First-principles data

formula & symmetry & method & remark & S-wave velocity of the polycrystalline material [km/s] & Debye characteristic temperature from elastic data [K] \\
\hline
NaLi2Ga3S3Se3 & P31m & MACE-MPA-0 (machine-learned potential) & - & 2.204 & 275.0 \\
Si₇Ge & P4̄3m, #215 & DFT (PBEsol) & - & 4.673 & 563.6 \\
Mg₅CdSe₄S₂ & Cm, #8 & MACE-MPA-0 (machine-learned potential) & - & 2.282 & 256.5 \\
FeW₃ & Fm3̄m, #225 & EAM (force field) & - & 2.723 & 367.6 \\
SnSi5 & P2/m & MACE-MPA-0 (machine-learned potential) & - & 3.450 & 404.9 \\
InGa₃S₆ & R3, #146 & DFT (PBE) & - & 2.309 & 286.5 \\
InGaAl2Se6 & P1 & MACE-MPA-0 (machine-learned potential) & - & 2.034 & 223.3 \\
PdPt₃Al₃Ge & P1, #1 & MACE-MPA-0 (machine-learned potential) & - & 2.055 & 280.0 \\
In₄Sb₃P & P4̄3m, #215 & DFT-LDA & doubtful & 1.885 & 199.5 \\
RbNaLi₂O₂ & Pmn2₁, #31 & DFT (PBEsol) & - & 2.419 & 319.1 \\
In4AsPO10 & P1 & DFT (PBE) & - & 2.695 & 375.0 \\
SiGe₇ & P4̄3m, #215 & DFT-LDA & - & 3.299 & 390.0 \\
Ag₂TlInI₄ & I422, #97 & PET-OMAD-S (machine-learned potential) & - & 1.063 & 112.4 \\
KRbHg₇ & P3m1, #156 & MACE-MPA-0 (machine-learned potential) & - & 0.618 & 64.29 \\
Ag₆AsPS₆ & R3, #146 & PET-OMat-S (machine-learned potential) & doubtful: it relaxed to a cell whose proportions differ from the given one's by over 8% & 1.089 & 130.0 \\
HfNi4AsP & Cmmm & PET-OMat-S (machine-learned potential) & - & 2.695 & 385.4 \\
Ti₄Ni₄Si₃Ge & P4̄3m, #215 & MACE-MPA-0+D3(BJ) (machine-learned potential) & - & 3.616 & 497.8 \\
NiPd₃SiGe₃ & Pm, #6 & PET-OMat-S (machine-learned potential) & - & 2.319 & 310.9 \\
Ag₂AlGaTe₄ & I4̄, #82 & WC & - & 1.653 & 178.2 \\
HfZrN₂ & P4/mmm, #123 & DFT (PBEsol) & - & 3.921 & 573.4 \\
Fe₁₄CoPd & Pm3̄m, #221 & PET-OMat-S (machine-learned potential) & - & 3.057 & 444.6 \\
FeTeS & Pmn2₁, #31 & DFT (PBE) & - & 3.540 & 449.1 \\
MgZnIn4S8 & F-43m & PBEsol+D3(BJ) & - & 2.367 & 284.6 \\
Ti₂MoWGe₄Si₄ & C2, #5 & PET-MAD-S 1.6 (machine-learned potential) & - & 3.951 & 534.0 \\
HfZrB4 & Immm & PET-MAD-S 1.6 (machine-learned potential) & - & 4.840 & 731.1 \\
Y₃ThN₄ & Pm3̄m, #221 & PET-MAD-S 1.6 (machine-learned potential) & - & 3.762 & 497.3 \\
PtPdCu₂ & C2/m, #12 & DFT (PBE) & - & 2.255 & 312.8 \\
CsRb₃Ba₄I₁₂ & Pm, #6 & PET-MAD-S 1.6 (machine-learned potential) & - & 1.184 & 108.3 \\
Ba4SiGe3O12 & P1 & MACE-MPA-0 (machine-learned potential) & - & 2.309 & 294.8 \\
NaGaSiGeO₆ & C2, #5 & MACE-MPA-0 (machine-learned potential) & - & 3.579 & 526.0 \\
PdPtSn₈ & C222, #21 & PET-OMat-S (machine-learned potential) & - & 1.583 & 180.7 \\
Na₃AgLi₄S₄ & P4̄3m, #215 & SevenNet-0 (machine-learned potential) & - & 2.262 & 281.1 \\